Computed values

formula	theory	TS bond distance of the cleaving C–C bond [Å]	absolute value of the transition-state imaginary frequency, frozen slab [cm-1]	Bader charge on the adsorbate in the transition state (net) [e]	zero-point energy correction to the forward activation energy [eV]
CCHCHCHCC(a) → CCHCHCHC(a) + C(a) on the iridium (211) surface	rev-vdW-DF2	2.07	326	-0.83	-0.05